Computed values

Compound, Space group, Case, Functional, Result
Ti9Ta3Sn3C8As3, Pm, -, PBEsol, formation enthalpy -0.79 eV atom⁻¹
Fe3Co14Ni6B6 (0001), "R-3m, No. 166", -, r2SCAN, adsorption energy of the undissociated H2O molecule with the r²SCAN meta-GGA -0.71 eV
tetragonal PbTeO3, -, -, r2SCAN, total magnetic moment per atom 0.00 μB/atom
TiGa3, Pm-3m, -, r2SCAN, mass density 6.92 g cm⁻³; crystal binding energy relative to isolated atoms 3.63 eV atom⁻¹; density of states at the Fermi level 0.564 per eV per atom
SbAs3Se6, "P21/m, No. 11", -, r²SCAN+rVV10, volume per atom 25.7 Å³/atom
layered alpha-LiAlO2, -, -, PBEsol, total magnetic moment per atom 0.00 μB/atom
Cd2RuCl6 (001), "C2/m, No. 12", -, r2SCAN, surface formation energy 0.02 J m-2
Ti23N30 (001), "C2/m, No. 12", slab: large, RPBE, energy of chlorine adsorption with the revised Perdew–Burke–Ernzerhof (RPBE) functional 0.07 eV
La2AgPd5S8, Pmmm, -, PBEsol, incompressibility 106 GPa
Cs2ThSe3, P21/m, -, HSEsol, computed lowest direct bandgap 2.66 eV; computed energy gap including spin-orbit interaction 2.60 eV; mass density 5.51 g cm⁻³; energy above the convex hull of competing phases -40 meV per atom
Nb6GaC4, "Cmcm, No. 63", point defect He_i, r2SCAN, binding energy for single-He insertion -3.87 eV; partial atomic volume of a single added He atom 5.8 Å3; net spin moment change of the simulation cell after inserting one helium atom 0.00 Bohr magnetons
ordered In0.5Ga1.5GeS, "Pc, No. 7", -, r2SCAN, formation enthalpy -0.35 eV atom⁻¹